Simulation summary

S substituting for Si at the (101) twin boundary in C54 TiSi2, one solute atom per 0.80 nm², with a the shortest axis and c the longest
functional: RPBE
remark: not checked against measurements
segregation energy from a substitutional site in bulk TiSi2 (negative if bound) (most stable site): 0.12 eV